DFT results

Q: What does HSE06 give for the indium-platinum pair (In_{Si}–Pt_{Si}) in diamond cubic silicon (charge 0, spin 1/2, about Cs symmetry, nucleus: Si with 1 Pt at 2.34 Å and 3 Si at 2.34 to 2.35 Å, with the most spin) (remark: the isotropic part lacks core polarization)?
A: The ²⁹Si A-tensor principal component of least magnitude is -44.4 MHz, the middle principal silicon-29 HFC value by magnitude is -45.0 MHz and the largest-magnitude principal component of A(²⁹Si) is -123 MHz.

Task: estimate the HSE06 result for the ruthenium interstitial in 4H-silicon carbide [P6_3mc] (4H polytype, charge +1, spin 1/2, about Cs symmetry, nucleus: Si with 4 C at 1.84 to 1.88 Å, 4.01 Å from the atom with the most spin) (remark: the isotropic part lacks core polarization).
Answer: ²⁹Si A-tensor principal component of least magnitude -62.1 MHz, middle principal silicon-29 HFC value by magnitude -62.4 MHz and largest-magnitude principal component of A(²⁹Si) -80.0 MHz

Task: estimate the HSE06 result for the carbon-carbon pair (C_{N}–C_{N}) in sinoite (disilicon dinitride oxide) (charge -1, spin 1/2, about C1 symmetry, nucleus: Si with 1 O at 1.63 Å, 2 N at 1.73 to 1.74 Å and 1 C at 1.78 Å, 1.78 Å from the atom with the most spin) (remark: the isotropic part lacks core polarization).
Answer: ²⁹Si A-tensor principal component of least magnitude 27.2 MHz, middle principal silicon-29 HFC value by magnitude 31.3 MHz and largest-magnitude principal component of A(²⁹Si) 32.0 MHz